Computed values

## rock-salt InN (space group Fm-3m)
WC results
remark: doubtful: the gap is so narrow that the bands may be crossed or inverted
theoretical minimum vertical band gap: 0.891 eV
observed: InN (wurtzite, P63mc): band gap 0.7 eV (298 K, approximate)

## Mo1 Se1 Te1 (space group P63mc), under an applied pressure of 4 GPa
GW (G0W0 from LDA) results
remark: doubtful
theoretical minimum vertical band gap: 1.667 eV

## La4 Mg1 O1 S6 (space group P63mc)
PBE0 results
theoretical minimum vertical band gap: 4.654 eV

## Al1 B1 N2 (space group R3m), under an applied pressure of 5 GPa
rev-vdW-DF2 results
theoretical minimum vertical band gap: 4.060 eV

## SiCl3 (space group C2/m)
r2SCAN+D3(BJ) results
theoretical minimum vertical band gap: 5.495 eV

## Bi1 In1 Se2 Te1 (space group R3m)
GW (G0W0 from PBE) results
theoretical minimum vertical band gap: 1.302 eV

## Ga1 In1 O6 Zn3 (space group R3m), under an applied pressure of 3 GPa
r2SCAN+rVV10 results
theoretical minimum vertical band gap: 1.519 eV

## ordered GaSe0.5S0.5, two-dimensional crystal, +1.5% equibiaxial in-plane strain
HSE06@PBE results
theoretical minimum vertical band gap: 2.946 eV

## marcasite RuP2, (100)-plane biaxial strain: +3%, cell clamped out of plane
HSE06@PBE results
theoretical minimum vertical band gap: 1.649 eV

## Cd1 Pb1 S1 Se1 (space group P63mc), under uniaxial strain of -1.5% in the [0001] direction
DFT (PBEsol) results
theoretical minimum vertical band gap: 1.100 eV

## ordered Ge0.5Sn0.5SSe (space group P3m1)
PBE+D3(BJ) results
remark: doubtful: the gap is so narrow that the bands may be crossed or inverted
theoretical minimum vertical band gap: 0.672 eV

## CdI2-type SnSe2, +1% isotropic strain within the (0001) plane
r2SCAN+rVV10 results
theoretical minimum vertical band gap: 1.224 eV
observed: unstrained SnSe2 (CdI2 type, P-3m1): smallest direct gap 1.62 eV (single crystal, 300 K, forbidden direct transitions, optical absorption edge)

## cubic perovskite YAlO3 (space group Pm-3m)
PBE0@PBE results
theoretical minimum vertical band gap: 6.058 eV

## rock-salt CsI, +3% isotropic strain within the (001) plane
PBE+D3(BJ) results
theoretical minimum vertical band gap: 3.834 eV
observed: unstrained CsI (B2 (CsCl-type), Pm-3m): band gap 6.3 eV

## ScAl3N4 (space group Pm-3m)
HSEsol results
theoretical minimum vertical band gap: 3.334 eV

## Ag1 Nb1 S3 (space group R3c)
HSE06@PBE results
theoretical minimum vertical band gap: 1.184 eV